Simulation summary

Experiment gives BiVO4 (C2/c) a density of 6.95 g/cm³ (clinobisvanite, from X-ray cell).
Q: What does DFT (PBE) give for monoclinic BiVO4 [C2/c]?
A: The calculated density is 7.07 g cm⁻³, the energy above the convex hull of competing phases is 200 meV per atom and the cohesive energy per atom is 5.18 eV/atom.

Task: estimate the r2SCAN+U result for FeVO4 [Imma].
Answer: net magnetic moment μ 0.00 μB/atom

Task: estimate the DFT (PBE) result for HfTiV4 [F-43m].
Answer: mean atomic volume 15.7 Å^3/atom

Task: estimate the r2SCAN+rVV10 result for RbMn4P3 [P4/mmm].
Answer: maximum on-site magnetic moment 3.71 μ_B, net magnetization 0.00 T and energetic preference for ferromagnetism over the lowest-lying alternative ordering -272 meV per magnetic atom